Calculated properties

| Crystal | Case | Functional | Remark | Result |
|---|---|---|---|---|
| intermediate in the aqueous oxidation of the Si-Si bond of SiH2-Si on an edge of a ten-atom cage cut from silicon and capped with H, as on a (100) face (a cluster model of silicon) by ClO⁻ | 3 further explicit waters, etchant at 1 mol/L, multistep oxidation; at this point: adduct | ωB97M-V/SMD//B3LYP-D4 | - | Si-Si Wiberg bond order (bond to the leaving group) 0.92; intrinsic atomic orbital charge on the central Si 0.48 e; intrinsic atomic orbital charge on the leaving Si -0.01 e; Si-O Wiberg bond order (new bond) 0.31 |
| second transition state in the aqueous oxidation of the Si-Si bond of SiH-Si at a corner of a ten-atom cage cut from silicon and capped with H, as on a (111) face (a cluster model of silicon) by H2O2 with F⁻ | 3 further explicit waters, etchant at 1 mol/L, its parts already together, multistep oxidation; at this point: Si-O forms, Si-Si breaks, O-O breaks and 4 H transfers | ωB97M-V/SMD//B3LYP-D4 | - | Si-Si Wiberg bond order (bond to the leaving group) 0.64; intrinsic atomic orbital charge on the central Si -0.01 e; intrinsic atomic orbital charge on the leaving Si 0.57 e; Si-O Wiberg bond order (forming bond) 0.17 |
| second transition state in the aqueous cleavage of the Si-Si bond of SiH2F-SiH3 (a cluster model of silicon) by HF2⁻ with NH4⁺ | 3 further explicit waters, etchant at 1 mol/L, its parts already together, associative path; at this point: Si-Si breaks | ωB97M-V/SMD//B3LYP-D4 | - | Si-Si Wiberg bond order (bond to the leaving group) 0.26; intrinsic atomic orbital charge on the central Si 1.40 e; intrinsic atomic orbital charge on the leaving Si -0.21 e |
| second transition state in the aqueous cleavage of the Si-Si bond of Si(SiH3)2F-SiH3 (a cluster model of silicon) by water (helped by NH3) | 3 further explicit waters, etchant at 1 mol/L, associative path; at this point: Si-Si breaks | ωB97M-V/SMD//B3LYP-D4 | - | Si-Si Wiberg bond order (bond to the leaving group) 0.19; intrinsic atomic orbital charge on the central Si 1.04 e; intrinsic atomic orbital charge on the leaving Si -0.25 e |
| third transition state in the aqueous oxidation of the Si-Si bond of SiH2(NH2)-SiH3 (a cluster model of silicon-rich nitride) by H2O2 | 3 further explicit waters, etchant at 1 mol/L, multistep oxidation; at this point: 2 Si-O bonds form, Si-Si breaks and O-O breaks | ωB97M-V/SMD//B3LYP-D4 | probably too high, as this functional overestimates saddles with a long O-O bond | Si-Si Wiberg bond order (bond to the leaving group) 0.64; intrinsic atomic orbital charge on the central Si 0.95 e; intrinsic atomic orbital charge on the leaving Si 0.41 e; Si-O Wiberg bond order (forming bond) 0.09 |
| first transition state of aqueous hydrolytic scission of the Si-Si bond in Si(SiH₃)F₂-SiH₃, a silicon cluster model | 2 further explicit waters, in pure water, associative path; at this point: Si-O forms and H transfer | ωB97M-V/SMD//B3LYP-D4 | - | Si-Si Wiberg bond order (bond to the leaving group) 0.86; intrinsic atomic orbital charge on the central Si 1.24 e; intrinsic atomic orbital charge on the leaving Si 0.23 e; Si-O Wiberg bond order (forming bond) 0.52 |
| the first transition state in the aqueous oxidation of the Si-Si bond of Si(OH)3-Si(OH)3 (a cluster model of silicon) by peracetic acid | 3 further explicit waters, etchant at 1 mol/L, multistep oxidation; at this point: Si-O forms | ωB97M-V/SMD//B3LYP-D4 | - | Si-Si Wiberg bond order (bond to the leaving group) 0.80; intrinsic atomic orbital charge on the central Si 1.42 e; intrinsic atomic orbital charge on the leaving Si 1.50 e; Si-O Wiberg bond order (forming bond) 0.07 |
| first intermediate in the aqueous cleavage of the Si-Si bond of SiH(OH)-Si on an edge of a ten-atom cage cut from silicon and capped with H, as on a (100) face (a cluster model of silicon) by NH2O⁻ | 3 further explicit waters, etchant at 1 mol/L, associative path; at this point: adduct | ωB97M-V/SMD//B3LYP-D4 | - | Si-Si Wiberg bond order (bond to the leaving group) 0.88; intrinsic atomic orbital charge on the central Si 0.95 e; intrinsic atomic orbital charge on the leaving Si -0.06 e |
| the first transition state in the aqueous cleavage of the Si-Si bond of SiH2-Si on an edge of a ten-atom cage cut from silicon and capped with H, as on a (100) face (a cluster model of silicon) by water (helped by NH3) | 3 further explicit waters, etchant at 1 mol/L, direct path with no adduct; at this point: Si-O forms, Si-Si breaks and H transfer | ωB97M-V/SMD//B3LYP-D4 | - | Si-Si Wiberg bond order (bond to the leaving group) 0.75; intrinsic atomic orbital charge on the central Si 0.51 e; intrinsic atomic orbital charge on the leaving Si -0.10 e; Si-O Wiberg bond order (forming bond) 0.33 |
| the first intermediate in the aqueous cleavage of the Si-Si bond of SiH2(SiH3)-SiH3 (a cluster model of silicon) by F⁻ | 2 further explicit waters, etchant at 1 mol/L, associative path; at this point: adduct | ωB97M-V/SMD//B3LYP-D4 | - | Si-Si Wiberg bond order (bond to the leaving group) 0.98; intrinsic atomic orbital charge on the central Si 0.41 e; intrinsic atomic orbital charge on the leaving Si 0.35 e; Si-F Wiberg bond order (new bond) 0.25 |
| first transition state in the aqueous cleavage of the Si-Si bond of Si(SiH3)3-SiH3 (a cluster model of silicon) by OH⁻ with N(CH3)4⁺ | 3 further explicit waters, etchant at 1 mol/L, its parts already together, associative path; at this point: Si-O forms | ωB97M-V/SMD//B3LYP-D4 | - | Si-Si Wiberg bond order (bond to the leaving group) 0.96; intrinsic atomic orbital charge on the central Si 0.09 e; intrinsic atomic orbital charge on the leaving Si 0.39 e; Si-O Wiberg bond order (forming bond) 0.23 |
| TS1 for OH⁻-induced cleavage of the Si-Si bond of the Si cluster model SiH₂(SiH₃)-SiH₃ in water | 1 further explicit water, etchant at 1 mol/L, associative path; at this point: Si-O forms | ωB97M-V/SMD//B3LYP-D4 | the vibrations don't confirm a saddle | Si-Si Wiberg bond order (bond to the leaving group) 1; intrinsic atomic orbital charge on the central Si 0.25 e; intrinsic atomic orbital charge on the leaving Si 0.40 e; Si-O Wiberg bond order (forming bond) 0.09 |
| initial TS of Si–Si bond oxidation in Si(SiH₃)F₂–SiH₃ (silicon cluster model) by H₂O₂ in aqueous solution | 6 further explicit waters, etchant at 1 mol/L, multistep oxidation; at this point: Si-O forms and H transfer | ωB97M-V/SMD//B3LYP-D4 | - | Si-Si Wiberg bond order (bond to the leaving group) 0.91; intrinsic atomic orbital charge on the central Si 1.16 e; intrinsic atomic orbital charge on the leaving Si 0.32 e; Si-O Wiberg bond order (forming bond) 0.36 |
| the second transition state in the aqueous cleavage of the Si-Si bond of SiH(SiH3)(OH)-SiH3 (a cluster model of silicon) by water (helped by NH3) | 3 further explicit waters, etchant at 1 mol/L, associative path; at this point: Si-Si breaks | ωB97M-V/SMD//B3LYP-D4 | - | Si-Si Wiberg bond order (bond to the leaving group) 0.28; intrinsic atomic orbital charge on the central Si 1.11 e; intrinsic atomic orbital charge on the leaving Si -0.20 e |
| TS1 for HF₂⁻-induced cleavage of the Si-Si bond of the Si cluster model Si(SiH₃)F₂-SiH₃ in water | 6 further explicit waters, etchant at 1 mol/L, associative path; at this point: Si-F forms | ωB97M-V/SMD//B3LYP-D4 | - | Si-Si Wiberg bond order (bond to the leaving group) 0.94; intrinsic atomic orbital charge on the central Si 1.16 e; intrinsic atomic orbital charge on the leaving Si 0.35 e; Si-F Wiberg bond order (forming bond) 0.17 |
| the third transition state in the aqueous cleavage of the Si-Si bond of SiF3-SiH2SiH3 (a cluster model of silicon) by HF2⁻ | 3 further explicit waters, etchant at 1 mol/L, associative path; at this point: Si-Si breaks and H transfer | ωB97M-V/SMD//B3LYP-D4 | - | Si-Si Wiberg bond order (bond to the leaving group) 0.20; intrinsic atomic orbital charge on the central Si 2.01 e; intrinsic atomic orbital charge on the leaving Si -0.30 e |
| second intermediate in the aqueous oxidation of the Si-Si bond of Si(OH)3-SiH2OH (a cluster model of silicon) by H2O2 | 3 further explicit waters, etchant at 1 mol/L, multistep oxidation; at this point: adduct | ωB97M-V/SMD//B3LYP-D4 | - | Si-Si Wiberg bond order (bond to the leaving group) 0.84; intrinsic atomic orbital charge on the central Si 1.46 e; intrinsic atomic orbital charge on the leaving Si 0.77 e |
| intermediate in the aqueous cleavage of the Si-Si bond of SiH(OSiH3)2-SiH3 (a cluster model of silicon's native oxide) by HF2⁻ with NH4⁺ | 3 further explicit waters, etchant at 1 mol/L, its parts already together, associative path; at this point: adduct | ωB97M-V/SMD//B3LYP-D4 | - | Si-Si Wiberg bond order (bond to the leaving group) 0.92; intrinsic atomic orbital charge on the central Si 1.24 e; intrinsic atomic orbital charge on the leaving Si 0.30 e; Si-F Wiberg bond order (new bond) 0.42 |